- Ti4CoSn [P4/mcc], (101) surface, 6.0 Å thick film: DFT-PBEsol γ_surf 1.67 J m⁻²
- NaGaO2 [Pna21], (010) surface, 3.6 Å thick film: r2SCAN+rVV10 γ_surf 1.34 J m⁻²
- CaRhP [P213], (001) surface, 9.2 Å film: DFT-PBEsol γ_surf 1.43 J m⁻²
- CoIn [P6/mmm], (10-11) surface, 10.4 Å thick film: HISS (remark: doubtful: it includes the strain energy of another functional's geometry) γ_surf 1.11 J m⁻²
- Ag2Cu3 [P4/mmm], (101) surface, 8.3 Å thick film: DFT-r2SCAN γ_surf 1.43 J m⁻²
- V5Cr [Cmmm], (100) surface, 8.3 Å film: PET-OMat-S (machine-learned potential) γ_surf 2.51 J m⁻²
- Sc2SeS [R3m], (11-20) surface, 7.3 Å thick film: DFT-HSE06 (remark: doubtful: it includes the strain energy of another functional's geometry) γ_surf 1.13 J m⁻²
- Pt7Pd2 [P-31m], (0001) surface, 6.8 Å thick film: MS-PBEl (remark: doubtful: it includes the strain energy of another functional's geometry) γ_surf 1.71 J m⁻²